HSE06 ΔSCF on r2SCAN geometries predicts that a N vacancy (V_N) in h-boron nitride (at the measured lattice, charge -1, atom: B with 3 N at 1.43 to 1.45 Å, 2.9 Å from the defect) (remark: such values missed their lab check, which had only other elements) has a B 1s core-level shift (CLS) referenced to the ideal bulk crystal of -1.79 eV.